Calculated properties

the third transition state in the aqueous cleavage of the Si-N bond of SiF3-NHSiH3 (a cluster model of silicon nitride) by HF, 4 further explicit waters, etchant at 1 mol/L, associative path; at this point: Si-O forms | ωB97M-V/SMD//B3LYP-D4 | Si-N Wiberg bond order (bond to the leaving group): 0.48 | intrinsic atomic orbital charge on the central Si: 2.05 e | intrinsic atomic orbital charge on the leaving N: -0.96 e | Si-O Wiberg bond order (forming bond): 0.05
orthorhombic dinickel silicide (#62), Na at the Si position (Na_Si) | PBEsol on r2SCAN geometries (remark: not checked against measurements) | solution energy (against bulk Na and bulk Si): 3.38 eV
the aqueous cleavage of the Mo-O bond of MoO2(OH)-OMoO2OH (a cluster model of MoO3) by HF2⁻, 4 further explicit waters, etchant at 1 mol/L, a path on which the metal first binds the new group | r2SCAN-D4/SMD//B3LYP-D4 (remark: this method missed its lab check; includes the metal's uptake of water; the metal may hold too few waters; forms with a further bridge, which can be much lower, were left out) | Gibbs energy of the reactant complex relative to the separated reactants (25 °C): -36.1 kJ/mol | Gibbs energy of the first transition state relative to the separated reactants (Mo-F forms, 25 °C): -20.6 kJ/mol | Gibbs energy of the first intermediate relative to the separated reactants (with the bond whole and a new group other than water on the metal, 25 °C): -53.0 kJ/mol | Gibbs energy of the second transition state relative to the separated reactants (Mo-F forms and H transfer, 25 °C): -32.2 kJ/mol | Gibbs energy of the second intermediate relative to the separated reactants (with the bond whole and a new group other than water on the metal, 25 °C): -55.4 kJ/mol | Gibbs energy of the third transition state relative to the separated reactants (H transfer, 25 °C): -51.7 kJ/mol
B4 zinc oxide, Mg–Si defect pair (Mg_Zn–Si_Zn), charge +2, Cs symmetry, atom: the defect's Mg, with 4 O as neighbours | r2SCAN meta-GGA (remark: further local modes may be missing) | single-atom (Einstein) wavenumber (stiffest axis, with all other atoms held): 414 cm-1 | single-atom (Einstein) wavenumber (middle axis, with all other atoms held): 399 cm-1 | single-atom (Einstein) wavenumber (softest axis, with all other atoms held): 343 cm-1
Zr(NMe2)4 adsorbed on bare hexagonal La2O3(0001), coverage 0.83 × 10¹⁴ cm⁻², molecular state | r2SCAN+rVV10 | shortest bond from adsorbate N to surface La: 2.74 Å | shortest bond from adsorbate Zr to surface O: 2.13 Å | largest change in Zr-N bond length on adsorption: 0.105 Å | largest change in C-N bond length on adsorption: 0.019 Å
HfO2 (Pca21), interstitial O next to interstitial O, charge +1, spin 1/2, about C1 symmetry, nucleus: O with 3 Hf at 2.07 to 2.16 Å, 2.63 Å from the atom with the most spin | r2SCAN on HSE06 geometries (remark: this charge is never the stable one; the electron may be partly the host's own) | quadrupole coupling eQVzz/h of ¹⁷O: 2.05 MHz | net spin on the atom (in its Voronoi cell): 0.019 electrons
amorphous phase of In-Ga-Zn-O with 1:1:4 cation stoichiometry, O atom (bonded to 3 In and 1 Zn; 3.25 Å from the defect) at an O vacancy with one H 3.0 Å away (charge -1; as H on metal; the missing O was bonded to 1 In and 2 Zn; the metals nearest to the vacant site are In at 1.5 Å, Zn at 1.7 Å, Zn at 2.6 Å, Ga at 3.1 Å and Zn at 3.1 Å) | r2SCAN meta-GGA (remark: not checked against measurements; a learned potential made the glass; metals trap two of the electrons, and in HSE06 such forms are almost never as stable as charge +1; without the cell's charged background, about 0.2 eV higher per unit of positive charge; with the core hole its sign may differ) | initial-state O 1s binding-energy shift (relative to its element's mean in the defect-free film): -0.27 eV | initial-state O 1s binding-energy shift (relative to the same atom without the defect): -0.33 eV
formation of P(O)(OH)2(OAlCl2(H2O)) and PH3 from H3PO4 and AlCl2(PH2)(H2O) in water, undissociated solutes at 1 mol L⁻¹ in pure water, no explicit solvent molecules | ωB97M-V/C-PCM//B3LYP-D4 (remark: checked against only a few measurements) | Gibbs energy of reaction at 25 °C: -128.5 kJ/mol